Computed values

We ran r²SCAN+rVV10 on monoclinic C₁₅H₁₄N₂O₄ (#15) and found that its volume is 9.1 Å^3/atom.